| Formula | System | Method | Remark | Result |
|---|---|---|---|---|
| low-density amorphous structure of InGaZnO4 at 5.53 grams per cubic centimetre | Zn atom (with a share of the trapped electrons; neighbours O at 1.94, 2.11 and 2.11 Å; nearest metal In at 2.57 Å; 3.01 Å from the defect) at interstitial H (charge -1; as a hydroxyl; nearest metals Ga at 2.4 Å, Zn at 2.5 Å, Ga at 2.7 Å, In at 2.9 Å and Zn at 3.0 Å) | DFT-r2SCAN | such values missed their lab check; a learned potential made the glass; metals trap two of the electrons, and in HSE06 such forms are almost never as stable as charge +1; includes a lasting rearrangement of the glass; the sign means little, as η is near 1 | zinc-67 quadrupolar coupling C_Q -30.7 MHz; η (EFG) 0.93 |
| a-InZnO (In:Zn = 1:1) | Zn atom (bonded to 4 O; 2.47 Å from the defect) at an O vacancy (charge +2; the missing O was bonded to 1 In and 3 Zn; nearest metals Zn at 2.3 Å, Zn at 2.3 Å, Zn at 2.5 Å, In at 2.5 Å and Zn at 3.0 Å) | DFT-r2SCAN | such values missed their lab check; a learned potential made the glass | zinc-67 quadrupolar coupling C_Q 44.8 MHz; η (EFG) 0.68 |
| amorphous In-Ga-Zn oxide (In:Ga:Zn = 1:1:4) | Zn atom (bonded to 4 O; 2.49 Å from the defect) at interstitial H (charge +1; as a hydroxyl; nearest metals Zn at 2.5 Å, Zn at 2.5 Å, Zn at 2.6 Å, Zn at 2.7 Å and Ga at 3.2 Å) | HSE06 on r²SCAN geometries | such values missed their lab check; a learned potential made the glass; the sign means little, as η is near 1 | zinc-67 quadrupolar coupling C_Q -17.0 MHz |
| amorphous phase of In-Ga-Zn-O with 1:3:6 cation stoichiometry | Zn atom (bonded to 4 O; to 3 O without the defect; 3.46 Å from the defect) at interstitial H (charge +1; as a hydroxyl; nearest metals Zn at 2.5 Å, In at 2.5 Å, Zn at 2.8 Å, In at 2.8 Å and Zn at 2.8 Å) | LAK on r²SCAN geometries | such values missed their lab check; a learned potential made the glass | zinc-67 quadrupolar coupling C_Q 29.5 MHz |
| amorphous In-Ga-Zn oxide (In:Ga:Zn = 1:1:2) | Zn atom (bonded to 4 O at 1.95 to 2.06 Å), defect-free, quenched sample 4 | DFT-r2SCAN | such values missed their lab check; a learned potential made the glass | zinc-67 quadrupolar coupling C_Q -12.7 MHz; η (EFG) 0.37 |
| amorphous phase of In-Ga-Zn-O with 2:1:2 cation stoichiometry | Zn atom (bonded to 4 O; 3.60 Å from the defect) at interstitial H (charge +1; as a hydroxyl; nearest metals In at 2.5 Å, Zn at 2.7 Å, In at 2.8 Å, Ga at 2.9 Å and In at 3.1 Å) | HSE06 on r²SCAN geometries | such values missed their lab check; a learned potential made the glass | zinc-67 quadrupolar coupling C_Q 16.9 MHz |
| amorphous In-Ga-Zn oxide (In:Ga:Zn = 5:1:3) | Zn atom (with a share of the trapped electrons; neighbours O at 1.95, 1.98 and 2.11 Å; nearest metal Ga at 2.38 Å; 1.71 Å from the defect) at an O vacancy (charge 0; the missing O was bonded to 2 In, 1 Ga and 1 Zn; nearest metals Ga at 1.7 Å, Zn at 1.7 Å, In at 2.5 Å, In at 3.0 Å and Ga at 3.5 Å) | LAK on r²SCAN geometries | such values missed their lab check; a learned potential made the glass | zinc-67 quadrupolar coupling C_Q 20.4 MHz; η (EFG) 0.43 |
| a-InZnO (In:Zn = 1:3) | Zn atom (bonded to 4 O; 3.89 Å from the defect) at an O vacancy (charge +2; the missing O was bonded to 1 In and 3 Zn; nearest metals Zn at 1.7 Å, In at 2.0 Å, Zn at 2.6 Å, Zn at 3.1 Å and Zn at 3.2 Å) | LAK on r²SCAN geometries | such values missed their lab check; a learned potential made the glass | zinc-67 quadrupolar coupling C_Q 30.1 MHz |
| amorphous phase of In-Ga-Zn-O with 3:1:2 cation stoichiometry | Zn atom (bonded to 4 O at 1.91 to 2.26 Å), pristine, quenched model 3 | DFT-r2SCAN | such values missed their lab check; a learned potential made the glass | zinc-67 quadrupolar coupling C_Q 37.4 MHz; η (EFG) 0.48 |
| a-InZnO (In:Zn = 1:2) | Zn atom (bonded to 5 O; to 4 O without the defect; 3.97 Å from the defect) at interstitial H (charge -1; as a hydroxyl; nearest metals Zn at 2.4 Å, In at 2.4 Å, In at 2.8 Å, Zn at 3.0 Å and In at 3.0 Å) | LAK on r²SCAN geometries | such values missed their lab check; a learned potential made the glass; it may ionize in a larger cell; metals trap two of the electrons, and in HSE06 such forms are almost never as stable as charge +1; the sign means little, as η is near 1 | zinc-67 quadrupolar coupling C_Q 21.1 MHz |
| amorphous phase of In-Ga-Zn-O with 5:1:6 cation stoichiometry | Zn atom (bonded to 6 O; to 5 O without the defect; 2.45 Å from the defect) at interstitial H (charge -1; as a hydroxyl; nearest metals Zn at 2.5 Å, In at 2.6 Å, In at 2.6 Å, Ga at 2.7 Å and Zn at 2.9 Å) | DFT-r2SCAN | such values missed their lab check; a learned potential made the glass; it may ionize in a larger cell; metals trap two of the electrons, and in HSE06 such forms are almost never as stable as charge +1 | zinc-67 quadrupolar coupling C_Q 4.9 MHz; η (EFG) 0.38 |
| a-GaZnO (Ga:Zn = 1:5) | Zn atom (bonded to 3 O and 1 H; to 3 O without the defect; 1.75 Å from the defect) at an O vacancy holding one H (charge -1; as H on metal; the missing O was bonded to 4 Zn; nearest metals Zn at 1.4 Å, Zn at 1.6 Å, Zn at 1.8 Å, Zn at 2.2 Å and Zn at 3.6 Å) | HSE06 on r²SCAN geometries | such values missed their lab check; a learned potential made the glass; metals trap two of the electrons, and in HSE06 such forms are almost never as stable as charge +1 | zinc-67 quadrupolar coupling C_Q 26.6 MHz |